DFT results

Task: estimate the PBEsol on rescaled r2SCAN geometries result for phosphorus trapped by the aluminum vacancy in Al1 Ni3 (space group Pm-3m) (remark: not checked against measurements; run without spin, though r2SCAN would give the crystal moments).
Answer: log10 of the vacancies per host atom needed to trap half of the P (100 °C) -55.0, log10 of the vacancies per host atom needed to trap half of the P (400 °C) -31.4 and log10 of the vacancies per host atom needed to trap half of the P (800 °C) -20.5